crystal & space group & case & theory & remark & result \\
\hline
ScAu5 & C2/m, #12 & (0 1 0) surface plane, 8.1 Å thick & DFT-PBEsol & - & electron work function 4.61 eV \\
SrMg4AgZn2 & R-3m, #166 & Cd at the Ag position, substitution level 1/4 & MS-B86bl & doubtful: it includes the strain energy of another functional's geometry & substitutional energy 0.28 eV \\
MgPd2As & Pnma, #62 & (0 0 1) surface plane, 14.0 Å thick & DFT-HSE06 & - & N(E) within ~0.2 eV of EF 0.329 states/eV per atom \\
Ti4Pt3NiGe4 & Amm2, #38 & neutral Ge monovacancy (next to 1 Ni, 3 Pt and 6 Ti), cell size N_atoms = 24 & WC & - & calculated largest energy gap near the Fermi level 0.226 eV; calculated energy gap between occupied and unoccupied states 0.000 eV \\
cubic perovskite BaNbO3 & - & Si at the Nb position, substitution level 1/7 & DFT-r2SCAN & - & substitutional energy 1.91 eV \\
ScFeIrRh & F-43m, #216 & neutral Ir monovacancy, 32-atom cell, μi = μi(pure element) & DFT-r2SCAN & - & E_f 1.37 eV \\
Pd2SbTe3 & P-3, #147 & Nb at the Sb position, substitution level 1/6 & DFT-r2SCAN & - & N(E) within ~0.4 eV of EF 0.497 states/eV per atom \\
CaRuO4 & I41, #80 & neutral Cu in an interstitial position, cell size N_atoms = 24 & PBEsol+DMFT & doubtful: the run may have ended in a false, metastable or unconverged electronic or spin state & largest long-lived d-shell local moment in the paramagnetic state 1.454 μ_B; largest equal-time local magnetic moment of any d shell 2.070 μ_B \\
Mo3S3Se2Te & P1, #1 & neutral Mo monovacancy (next to 2 S, 2 Se and 2 Te), cell size N_atoms = 36 & r2SCAN+D3(BJ) & - & total spin moment ms of the cell 1.999 μ_B; largest local magnetic moment (spin contribution) 0.313 μ_B \\
In2AlPAs2 & Pm & - & DFT-HSE06 & - & absorption edge at α = 10 μm⁻¹ 2.461 eV; reflectance at 589 nm 31.80 %; index of refraction at 589 nm 3.560; optical constant k at λ = 589 nm 0.296; index of refraction at 193 nm 1.552; optical constant k at λ = 193 nm 2.587 \\
BaCuAlSi2 & I-4m2 & Zn substituting for Si, 1 in 10 & SevenNet-0 (machine-learned potential) & - & substitutional energy 0.17 eV \\
In2Ga2S5Se & C2, #5 & - & DFT-HSE06 & - & calculated largest energy gap near the Fermi level 0.937 eV; calculated energy gap between occupied and unoccupied states 0.937 eV \\
LaAg5 & F-43m & neutral Ag-on-La antisite, 24-atom cell, La-rich & DFT-r2SCAN & - & E_f 2.47 eV \\
BaP3 & P21/c & K substituting for Ba, 1 in 8 & DFT-HSE06 & doubtful: it includes the strain energy of another functional's geometry & substitutional energy 2.60 eV \\
Hg2ZnSe3 & P3m1, #156 & (11-20) surface plane, 4.2 Å thick & DFT-r2SCAN & - & surface energy σ 0.18 J m⁻² \\
TaNb2WS8 & Imm2 & neutral S vacancy (site 1 of 4), 24-atom cell & r2SCAN+D3(BJ) & - & avg. 1NN radial relaxation around the defect (+ outward, − inward) 0.108 angstrom; greatest distance moved by any host atom 0.387 angstrom \\
Pb2CdSnTe4 & P4mm, #99 & - & DFT-r2SCAN & - & lattice parameter a 4.534 angstrom; c-axis lattice parameter 12.71 angstrom; density ρ 7.348 g/cc; mean NN distance 3.084 angstrom; shortest nearest-neighbor distance 2.989 angstrom \\
BaPt2Sb2 & C2/m & neutral Pt vacancy (next to 1 Pt and 4 Sb), 40-atom cell & r2SCAN+SOC & - & N(E) within ~0.4 eV of EF 0.467 states/eV per atom \\
Cu4Zn2Si2TeSe7 & Cc & middle pair & r2SCANh & doubtful: it includes the strain energy of another functional's geometry & binding energy Eb of the defect pair (negative for attraction) -0.051 eV \\
AgZnInTe3 & Cm, #8 & (0 1 0) surface plane, 8.9 Å thick & DFT-HSE06 & - & calculated lowest direct band-gap energy E_dir 2.035 eV \\
Ge2Si5 & C2/m, #12 & (1 0 0) surface plane, 15.7 Å film with H-terminated surfaces & DFT-HSE06 & - & electron affinity 3.53 eV \\
SrSnO3 & R-3c, #167 & (11-20) surface plane, 8.6 Å thick & r2SCAN+D3(BJ)-ATM & - & surface energy σ 1.52 J m⁻² \\
Rh4NiPt3Ge4 & P-43m & - & DFT-r2SCAN & - & B0 198 GPa \\
Hf2TiTaN & P4/mmm, #123 & neutral antisite Ti on the Ta sublattice, 30-atom cell, μi = μi(pure element) & r2SCAN+SOC & - & E_f -0.13 eV \\
Ca4AuBi3 & P4/mmm & Hg substituting for Au, 1 in 4 & optB86b-vdW & - & N(E) within ~0.4 eV of EF 0.378 states/eV per atom \\
Ba2MgAu & R3m, #160 & (11-20) surface plane, 14.2 Å thick & HISS & doubtful: it includes the strain energy of another functional's geometry & surface energy σ 0.43 J m⁻² \\
MnCr2TeO8 & Cmmm, #65 & neutral Cr monovacancy, cell size N_atoms = 24 & DFT-HSE06 & not the ground state & N(E) within ~0.4 eV of EF 0.010 states/eV per atom; total spin moment ms of the cell 12 μ_B; largest local magnetic moment (spin contribution) 2.818 μ_B \\
NbWSSe3 & Pmn21 & Cl substituting for S, 1 in 4 & GFN1-xTB (tight binding) & - & N(E) within ~0.4 eV of EF 0.522 states/eV per atom \\
Pd2P & Fm-3m, #225 & (1 1 1) surface plane, 9.8 Å thick & BEEF-vdW & - & N(E) within ~0.2 eV of EF 0.591 states/eV per atom \\
LiFeO3 & Pnna, #52 & - & DFT-PBEsol & not the ground state & N(E) within ~0.4 eV of EF 0.335 states/eV per atom; spin polarization near the Fermi level 19.75 %; largest local magnetic moment (spin contribution) 2.079 μ_B \\
η-AuSn4 & Ccce, #68 & (1 0 0) surface plane, 13.1 Å thick & DFT-HSE06 & doubtful: it includes the strain energy of another functional's geometry & surface energy σ 0.59 J m⁻² \\
CaLaSe2 & I41/amd & - & DFT-PBEsol & - & min. optical phonon freq. at Γ (imag. as negative) 70.88 cm⁻¹ \\